{"compound": "gaseous YCp2(SMe)", "method": "PBE0-D3(BJ)", "shortest centre–ligand Y–C bond length [Å]": 2.615, "upper end of the range of central Y to ligand C distances [Å]": 2.622, "R(Y-S), central atom-ligand [Å]": 2.574, "central Y atomic charge from intrinsic atomic orbitals [e]": 1.17, "q(Y) of the central atom from Bader analysis [e]": 1.94}
{"compound": "gaseous Y(vinyl)Cl2⁺", "system": "doublet, rearranged, cation of: dichloro(vinyl)yttrium", "method": "ωB97X-D3(BJ)", "smallest Y–C separation [Å]": 2.556, "smallest Y–Cl separation [Å]": 2.374}
{"compound": "gaseous YCp3(NMe3)", "method": "PBE0-D3(BJ)", "shortest centre–ligand Y–C bond length [Å]": 2.691, "upper end of the range of central Y to ligand C distances [Å]": 2.747, "R(Y-N), central atom-ligand [Å]": 2.731, "central Y atomic charge from intrinsic atomic orbitals [e]": 1.20, "q(Y) of the central atom from Bader analysis [e]": 1.97}
{"compound": "gaseous Y(EtCp)3⁻", "system": "doublet, anion of: tris(ethylcyclopentadienyl)yttrium", "method": "ωB97X-D3(BJ)", "remark": "more diffuse functions might bind the anion more", "center-to-ligand d_min(Y–C) [Å]": 2.684, "longest centre–ligand distance r_max(Y–C) [Å]": 2.710, "EtCp-Y-EtCp angle [degrees]": 120}